Within HSE, a P<sub>Zn</sub> center in zinc selenide is found to have an emission width at 300 K (hole capture at charge 0) of 0.51 eV. Within HSE06 on r2SCAN geometries, Co migration by the vacancy mechanism in MoC in P-6m2 (on C's site, paired with a vacancy of C) (remark: not checked against measurements; activation energies built on it missed their lab check) is found to have a upper bound on the migration barrier (within the (001) plane) of 2.66 eV. the gas-phase dissociative electron attachment e⁻ + AlF(NH2) → AlF + NH2⁻ was studied in B2GP-PLYP-D3(BJ)//ωB97X-D3(BJ) (remark: not checked against measurements), where its thermochemical threshold energy at 0 K equals 1.73 eV. The (In<sub>Si</sub> + V<sub>Si</sub>) complex in silicon (charge 0, spin 1/2, about C2h symmetry, nucleus: Si with 4 Si at 2.35 to 2.36 Å, 3.91 Å from the atom with the most spin, mean of 4 alike) was studied in DD-PBE0 on HSE06 geometries (remark: sensitive to the k-mesh), where its net spin on the atom (in its Voronoi cell) equals 0.019 electrons.